When PtSi (Pm$\bar{3}$m, #221) is calculated with r2SCAN (remark: doubtful: it includes the strain energy of another functional's geometry), the relative energy E$_{rel}$ (reference: Pnma structure) is 540.1 meV/atom.

When Mg3Zr2O7 (Cmc21) is calculated with rigid-ion Morse (force field), the mean atomic volume is 11.6 Å3/atom.

We ran r2SCAN+rVV10 on CdGeO$_2$ (P4mm, #99) (under 1 GPa pressure) and found that its computed E$_g$ is 0.76 eV.

When LuNbO4 (P-4m2) is calculated with PBE, the mean atomic volume is 11.5 Å3/atom.

We ran MACE-MPA-0 (machine-learned potential) on Li$_2$BiNbO$_6$ (R3, #146) (remark: without LO-TO splitting) and found that its highest phonon wavenumber at q = 0 (without LO–TO splitting) is 675 cm-1.

We ran GFN1-xTB (tight binding) on Ag$_2$I$_3$ (R$\bar{3}$c, #167) (remark: without LO-TO splitting) and found that its highest phonon wavenumber at q = 0 (without LO–TO splitting) is 148 cm-1.

When K$_3$TeF (Pm$\bar{3}$m, #221) is calculated with PBEsol, the computed E$_g$ (direct) is 2.452 eV.

When Mn2SeTe (P-6m2) (+1% biaxial strain in the (11-20) plane) is calculated with BLYP, the largest on-site spin moment is 3.944 μB.